low-density amorphous InGaZnO4 (5.24 g/cm³), In atom (with a share of the trapped electrons; neighbours O at 2.16, 2.25, 2.30 and 2.39 Å; nearest metal In at 3.04 Å; 5.12 Å from the defect) at an O vacancy holding one H (charge -1; as H on metal; the missing O was bonded to 1 In, 1 Ga and 1 Zn; nearest metals Ga at 1.8 Å, Zn at 2.1 Å, In at 2.3 Å, Zn at 2.9 Å and Zn at 3.2 Å) by LAK on r2SCAN geometries (remark: such values missed their lab check, which had only other elements; a learned potential made the glass; it may ionize in a larger cell; metals trap two of the electrons, and in HSE06 such forms are almost never as stable as charge +1) -> C_Q (e²qQ/h) of ¹¹⁵In -207 MHz, quadrupole asymmetry parameter η 0.37